First-principles data

normal spinel MgAl$_2$O$_4$, $\mathrm{Ag_{i}}$ by HSE => shortest Ag–O bond length, q = +3 2.06 Å, shortest Ag–O bond length, q = +2 1.98 Å, shortest Ag–O bond length, q = +1 2.00 Å, shortest Ag–O bond length, q = -1 2.16 Å
cubic La$_2$O$_3$, $\mathrm{Ag_{i}}$ by DD-RSH-CAM => shortest Ag–O bond length, q = +3 2.01 Å, shortest Ag–O bond length, q = +2 2.23 Å, shortest Ag–O bond length, q = +1 2.16 Å, shortest Ag–O bond length, q = -1 2.76 Å
rhombohedral YOF (space group R$\bar{3}$m, #166), $\mathrm{Ag_{i}}$ by r²SCAN (remark: this charge state isn't settled) => shortest Ag–O bond length, q = +4 2.07 Å